Calculated properties

Sn2Si2SbPAs2 (C2) was studied in r2SCAN, where its E$_f$ equals 0.13 eV/atom. NbWTi4Si2C8 (Pm, #6) was studied in r2SCAN, where its E$_f$ equals -0.15 eV/atom. Within PET-MAD-S 1.6 (machine-learned potential), trigonal BAl$_5$N$_5$Sb (P3m1) (remark: doubtful: it includes the strain energy of another functional's geometry) is found to have an E$_f$ of -1.03 eV/atom. Within r2SCAN, trigonal SnHg$_3$STe$_3$ (P3m1) is found to have an E$_f$ of -0.18 eV/atom. Within r2SCAN+D3(BJ), monoclinic Sn$_2$Zr$_2$Se$_7$Te (Pm) is found to have an E$_f$ of -0.90 eV/atom. Within PBEsol, tetragonal MnAl$_2$ (P4/mmm) is found to have an E$_f$ of -0.18 eV/atom. Within PBEsol, Mg3Hg3Se4Te2 (P3m1) is found to have an E$_f$ of -0.61 eV/atom. Within SG4, ZnIn2PbAs4 (I-42m) is found to have an E$_f$ of -0.03 eV/atom. monoclinic HfW$_2$N$_3$ (P2$_1$/m) was studied in LDA, where its E$_f$ equals -1.19 eV/atom. cubic PtSbS (P2$_1$3) was studied in r2SCAN, where its E$_f$ equals -0.47 eV/atom. Within r2SCAN, tetragonal CrNi$_2$Ga (P4/mmm) is found to have an E$_f$ of -0.19 eV/atom. Within rev-vdW-DF2, hexagonal SiP (P6$_3$mc) is found to have an E$_f$ of 0.05 eV/atom. When SiP (Cmc21) is measured, the formation enthalpy is -61.9 kJ/mol (298 K). tetragonal SrLaF$_5$ (P4/mmm) was studied in WC (remark: doubtful: it includes the strain energy of another functional's geometry), where its E$_f$ equals -4.16 eV/atom. Within MS-B86bl, PdPtSi (P4/nmm) is found to have an E$_f$ of -0.71 eV/atom. Within r2SCAN, monoclinic Ni$_3$Co$_2$ (C2/c) is found to have an E$_f$ of 0.00 eV/atom. monoclinic LaBiO$_4$ (C2/c) was studied in MACE-MPA-0 (machine-learned potential), where its E$_f$ equals -2.16 eV/atom. cubic LiTmNiSn (F$\bar{4}$3m) was studied in MS0, where its E$_f$ equals -0.52 eV/atom. tetragonal MoRhNi$_2$ (P4/mmm) was studied in PBEsol, where its E$_f$ equals -0.05 eV/atom. Within RPA@PBEsol, NiAs-type TiTe (remark: doubtful: it includes the strain energy of another functional's geometry) is found to have an E$_f$ of -0.73 eV/atom. monoclinic OsAsP (P2/m) was studied in SCAN+rVV10, where its E$_f$ equals -0.41 eV/atom. rhombohedral La$_4$In$_3$ (R$\bar{3}$) was studied in LDA (remark: doubtful: it includes the strain energy of another functional's geometry), where its E$_f$ equals -0.47 eV/atom. tetragonal PtAl$_4$Sn (P4/mmm) was studied in r2SCAN+SOC, where its E$_f$ equals -0.42 eV/atom. Within RPA@PBEsol, tetragonal Mn$_2$Ti$_2$CSi$_2$ (I4/mmm) (remark: doubtful: it includes the strain energy of another functional's geometry) is found to have an E$_f$ of -0.46 eV/atom. orthorhombic Pt$_3$Cu$_3$Al$_2$ (Pmmm) was studied in HSE06 (remark: doubtful: it includes the strain energy of another functional's geometry), where its E$_f$ equals -0.70 eV/atom.